DFT results

crystal	symmetry	system	functional	remark	result
tetragonal Al<sub>2</sub>BP<sub>3</sub>	No. 119	+6.75% shear strain between [001] and [110]	DFT-r2SCAN	without LO-TO splitting	highest optical phonon frequency at Γ 658 1/cm
cubic Y<sub>3</sub>GaN	No. 221	-	DFT (LDA)	-	bulk modulus B 103 GPa
rhombohedral VSnO<sub>2</sub>	No. 166	-	DFT-PBEsol	-	average DOS within approximately ±0.2 eV of the Fermi level 0.980 states/eV per atom; average Fermi velocity 2.099 10⁵ m/s; spin polarisation near the Fermi level 89.72 %; C<sub>11</sub> 145.6 GPa; C<sub>12</sub> 156.7 GPa; C<sub>13</sub> 82.82 GPa
triclinic BiSb<sub>3</sub>P<sub>4</sub>O<sub>4</sub>	No. 1	-	r2SCAN+D3(BJ)	-	m<sub>e</sub>* 0.32 m_0